Computed values

PbCs2S2 (space group P21/c) by r²SCAN+rVV10 -> valence-band separation Ev1 − Ev2 0.13 eV